Calculated properties

crystalline RuTi on top of a-Al₂O₃, with 7 interfacial O atoms per nm² / r²SCAN (remark: a learned potential made the glass; this method failed its lab check) / effective workfunction Φ_eff 4.393 eV
P-4m2 InGaP2(112) [zincblende (110)] on Fm-3m Rb2Se(110) / r²SCAN+rVV10 / ideal work of separation 0.72 J/m² / shortest interatomic distance across the interface 2.64 Å / interface dipole 2.35 eV
P-3m1 BaMg2As2(0001) on Fddd Sc2Se3(001) / r²SCAN+rVV10 / ideal work of separation 0.67 J/m² / shortest interatomic distance across the interface 2.54 Å / interface dipole -0.75 eV
α-Ga₂O₃(0001) with an Y₂Au overlayer / r²SCAN with HSE06 band edges (remark: this method failed its lab check) / barrier height Φ_Bn 0.06 eV / barrier height Φ_Bp 4.56 eV
I4/mcm TiSb2(101) on C2/c Y2SiO5(20-1) / r²SCAN+rVV10 / shortest interatomic distance across the interface 1.86 Å / interface dipole 0.91 eV
tetragonal Mn₂Au(001) deposited on orthorhombic dinickel germanide (100) / r²SCAN+rVV10 / ideal work of separation 3.01 J/m² / shortest interatomic distance across the interface 2.33 Å / ΔΦ (film relative to the substrate) -0.90 eV
GaAs/Al0.5625Ga0.4375As0.9375Sb0.0625 on GaAs(001) / HSE06+SOC / conduction band lineup (second layer measured from the first layer) 0.296 eV / valence band lineup (first layer measured from the second layer) 0.184 eV / calculated E_g(first layer) 1.304 eV / calculated E_g(second layer) 1.784 eV
3C-SiC(001) with an YGe overlayer / r²SCAN with HSE06 band edges (remark: this method failed its lab check) / barrier height Φ_Bn 0.50 eV / barrier height Φ_Bp 1.72 eV
cubic indium antimonide (110) deposited on trigonal silicon nitride (10-10) / r²SCAN+rVV10 / ideal work of separation 1.39 J/m² / shortest interatomic distance across the interface 2.08 Å / interface dipole -0.16 eV
ScAl3 on c-BN(001) / r²SCAN / specific interfacial energy 2.39 J/m²
P21/c HfO2(11-1) on P-4m2 HgCdTe2(001) [zincblende (100)] / r²SCAN+rVV10 with HSE06 band edges / valence band lineup (film measured from the substrate) -2.93 eV / conduction band lineup (film measured from the substrate) 2.31 eV
tantalum nitride (10-10) [P-6m2] deposited on rhombohedral RbSmS₂(10-14) / r²SCAN+rVV10 / shortest interatomic distance across the interface 2.33 Å / interface dipole 1.85 eV
Pnma SrNbO3(010) on P63/mmc MoSe2(0001) / r²SCAN+rVV10 / shortest interatomic distance across the interface 3.16 Å / interface dipole -2.08 eV
amorphous Hf0.7Al0.3O1.85 on monolayer WSe2 / r²SCAN (remark: a learned potential made the glass; this method failed its lab check) / insulator density 7.587 g/cc / relative permittivity of the insulating film at optical frequencies 3.760
amorphous SiO₂/largely crystalline HfO₂ with an oxide layer whose cations are 75% Sc and 25% V / r²SCAN with HSE06's opening (remark: a learned potential made the glass) / calculated E_g(slab) 3.565 eV
tetragonal silver indium selenide (103)/hexagonal molybdenum disulfide (0001) junction / r²SCAN+rVV10 with HSE06 band edges / valence band lineup (film measured from the substrate) -0.26 eV / conduction band lineup (film measured from the substrate) -0.82 eV